Calculated properties

When SiGe4C3 [I-42m] is calculated with DFT-r2SCAN, the energy of formation is 0.5 eV per atom. We ran rMS-RPBEl on FeCu₄S₄ [I4̄2m] (remark: doubtful: it includes the strain energy of another functional's geometry) and found that its energy of formation is -0.2 eV per atom. We ran OFR2 on CsRb2Au3As2 [R-3m] and found that its energy of formation is -0.5 eV per atom. When LaB₇C [P6̄m2] is calculated with DFT-PBEsol, the energy of formation is 0.4 eV per atom. We ran PET-OMat-S (machine-learned potential) on Hf₅NbFe₄ [P4/mmm] and found that its energy of formation is -0.2 eV per atom. We ran r²SCAN+D3(BJ) on Zr₄TaS₁₀ [C2/m] and found that its energy of formation is -1.7 eV per atom. When Mn₃CoSe₄ [P4̄3m] is calculated with WC (remark: not the ground state; doubtful: it includes the strain energy of another functional's geometry), the energy of formation is -0.2 eV per atom. When Pb8Se5S [C2/m] is calculated with SevenNet-l3i5 (machine-learned potential), the energy of formation is -0.4 eV per atom. When Rh₃Cu [P6̄m2] is calculated with PET-MAD-S 1.6 (machine-learned potential), the energy of formation is 0.0 eV per atom. We ran DFT-HSE06 on CaHfNi₂ [P4/mmm] (remark: doubtful: it includes the strain energy of another functional's geometry) and found that its energy of formation is -0.3 eV per atom. When V3Cr2Ru [P4/mmm] is calculated with DFT-r2SCAN, the energy of formation is -0.2 eV per atom. We ran OFR2 on Al₂B₂N₃As [Cm] (remark: doubtful: it includes the strain energy of another functional's geometry) and found that its energy of formation is -0.6 eV per atom. We ran SevenNet-0 (machine-learned potential) on Zn₂ZrSn₃O₁₀ [Cm] and found that its energy of formation is -1.9 eV per atom. We ran DFT-HSE06 on Ti₃InS₆ [R3̄] (remark: doubtful: it includes the strain energy of another functional's geometry) and found that its energy of formation is -1.3 eV per atom. When LiCu3Cl4 [I-42m] is calculated with SOGGA, the energy of formation is -0.7 eV per atom. When Nb₂CrFe₃ [R3̄m] is calculated with PET-OMat-S (machine-learned potential), the energy of formation is -0.1 eV per atom. We ran DFT-PBEsol on W₄PtCuAl₁₀ [I4/mmm] and found that its energy of formation is -0.1 eV per atom. When TiPt₂Zn₂ [C2/m] is calculated with PET-OMat-S (machine-learned potential), the energy of formation is -0.6 eV per atom. When Sr₃GeO [Pnma] is calculated with DFT-r2SCAN, the energy of formation is -1.6 eV per atom. We ran r²SCAN+D3(BJ) on a sheet of Sn3Ge2S5Se5 [Cm] (1 layer) and found that its energy of formation is -0.3 eV per atom. When FeTlO₃ [R3̄] is calculated with DFT-PBEsol (remark: not the ground state), the energy of formation is -1.1 eV per atom. When Ti₆CoCu₅ [C2/m] is calculated with MACE-MPA-0 (machine-learned potential) (remark: doubtful: it relaxed to a cell whose proportions differ from the given one's by over 8%), the energy of formation is -0.1 eV per atom. We ran DFT-HSE06 on Cu₃AgGe₂S₆ [P1] (remark: doubtful: it includes the strain energy of another functional's geometry) and found that its energy of formation is -0.4 eV per atom. We ran DFT (LDA) on Ti3Sb [I4/mcm] (remark: doubtful: it includes the strain energy of another functional's geometry) and found that its energy of formation is -0.4 eV per atom.